Calculated properties

Q: What does r2SCAN give for Pd5SnTe2 (I4/mmm, no. 139)?
A: The modulus of rigidity (G) is 28 GPa and the elastic modulus is 67 GPa.

Q: What does r2SCAN+rVV10 give for Li2CdGeS4 (Pmn21, no. 31)?
A: The modulus of rigidity (G) is 18 GPa and the elastic modulus is 47 GPa.

Q: What does r2SCAN give for Ag2Al2TeS3 (C2, no. 5)?
A: The modulus of rigidity (G) is 19 GPa and the elastic modulus is 51 GPa.

Q: What does r2SCAN give for Co13Ir2 (P-1, no. 2)?
A: The modulus of rigidity (G) is 107 GPa and the elastic modulus is 274 GPa.

Q: What does r2SCAN give for Sc2NiIn8 (P4/mmm, no. 123)?
A: The modulus of rigidity (G) is 27 GPa and the elastic modulus is 71 GPa.

Q: What does r2SCAN+U give for Y3MoO6 (R-3, no. 148)?
A: The modulus of rigidity (G) is 61 GPa and the elastic modulus is 162 GPa.

Q: What does r2SCAN give for HgCd5O6 (C2/m, no. 12)?
A: The modulus of rigidity (G) is 38 GPa and the elastic modulus is 104 GPa.

Q: What does r2SCAN give for ScHf3 (P63/mmc, no. 194)?
A: The modulus of rigidity (G) is 60 GPa and the elastic modulus is 150 GPa.

Task: estimate the r2SCAN result for Ho5SiS5 (C2/m, no. 12).
Answer: modulus of rigidity (G) 52 GPa and elastic modulus 128 GPa

Task: estimate the r2SCAN result for Ba3Zn4 (Immm).
Answer: modulus of rigidity (G) 6 GPa and elastic modulus 15 GPa

Task: estimate the r2SCAN+rVV10 result for K2Ni3Se4 (Fddd, no. 70).
Answer: modulus of rigidity (G) 13 GPa and elastic modulus 35 GPa

Task: estimate the r2SCAN+rVV10 result for Na2HgS2 (Pbca, no. 61).
Answer: modulus of rigidity (G) 10 GPa and elastic modulus 26 GPa

Q: What does r2SCAN give for LiScSi2 (Cmcm, no. 63)?
A: The modulus of rigidity (G) is 40 GPa and the elastic modulus is 95 GPa.

Q: What does r2SCAN give for Hf4MoN4 (I4/m, no. 87)?
A: The modulus of rigidity (G) is 155 GPa and the elastic modulus is 388 GPa.

Task: estimate the r2SCAN+rVV10 result for Ga2SbS4 (P4/nnc, no. 126).
Answer: modulus of rigidity (G) 24 GPa and elastic modulus 57 GPa

Q: What does r2SCAN give for NaLiGa2Si4O12 (C2, no. 5)?
A: The modulus of rigidity (G) is 72 GPa and the elastic modulus is 182 GPa.